First-principles data

Within MS1, TlHgF3 [Pm-3m] is found to have a conduction-band effective mass of 0.56 m₀.
Within HSE06 hybrid DFT, LiLuCl4 [I41/a] is found to have a conduction-band effective mass of 1.84 m₀.
Within PBEsol+SOC, Mn2SiSe4 [I-42m] is found to have a conduction-band effective mass of 1.14 m₀.
Within LDA (VWN), cubic strontium tin oxide ((111) plane strained biaxially by +1.5%) is found to have a conduction-band effective mass of 0.18 m₀.
Within HSE06+D3(BJ), Ag2N2C2SO [Pm, #6] is found to have a conduction-band effective mass of 0.74 m₀.
Within HISS, alpha-lead monoxide (+2.25% shear, axes [100] and [001]) is found to have a conduction-band effective mass of 0.33 m₀.
strontium metatantalate [P4/mmm, #123] was studied in rVV10 (remark: doubtful), where its conduction-band effective mass equals 0.42 m₀.
MgAg2TiSe4 [I-4, #82] was studied in r²SCAN+D3(BJ) (remark: doubtful), where its conduction-band effective mass equals 1.10 m₀.
Within r²SCAN-L, KInMo2O8 [P-3m1, #164] (remark: doubtful) is found to have a conduction-band effective mass of 3.29 m₀.
Within r²SCAN+D3(BJ), C12H4N2Se2 [P-1] is found to have a conduction-band effective mass of 1.77 m₀.
MgIn2SnN4 [I-42m] was studied in HSE06 hybrid DFT, where its conduction-band effective mass equals 0.13 m₀.
Y2OS2 [P4/nmm] (on the lattice of Bi2OS2) was studied in r²SCAN+D3(BJ), where its conduction-band effective mass equals 0.41 m₀.
Within DFT (PBEsol), wurtzite CdTe [P63mc] (+2.4% shear strain between [11-20] and [1-100]) is found to have a conduction-band effective mass of 0.06 m₀. When unstrained CdTe (zincblende, F-43m) is measured, the electron mass is 0.1 m_e.
Y3Ta2N5O2 [I4/mmm, #139] (pressurized to 15 GPa) was studied in mBJ, where its conduction-band effective mass equals 0.24 m₀.
Within TPSS, In6WO12 [R-3, #148] (under uniaxial strain of +2.4% in the [0001] direction) is found to have a conduction-band effective mass of 0.23 m₀.
Pb2GaNbO6 [Fm-3m, #225] was studied in HSE06 hybrid DFT, where its conduction-band effective mass equals 0.27 m₀.
Within r2SCAN meta-GGA, Cs6GaBAs4 [C2, #5] is found to have a conduction-band effective mass of 0.37 m₀.
Rb2PtBrCl2I [Amm2, #38] was studied in DFT (PBEsol), where its conduction-band effective mass equals 0.60 m₀.
Within HSE06 hybrid DFT, magnesium sulphide [P3m1, #156] is found to have a conduction-band effective mass of 0.27 m₀.
Pb2HfSnO6 [Fm-3m, #225] was studied in r2SCAN meta-GGA, where its conduction-band effective mass equals 0.30 m₀.
Hf4IrRh3As4 [P-43m] was studied in vdW-DF-cx, where its conduction-band effective mass equals 0.12 m₀.
Cs2AlInC4O12 [P-1, #2] was studied in r2SCAN meta-GGA (remark: doubtful), where its conduction-band effective mass equals 1.10 m₀.
CdMg7S6Se2 [P3m1] was studied in r2SCAN meta-GGA, where its conduction-band effective mass equals 0.31 m₀.
K2CdSnCl6 [R3, #146] was studied in HSE06 hybrid DFT, where its conduction-band effective mass equals 0.45 m₀.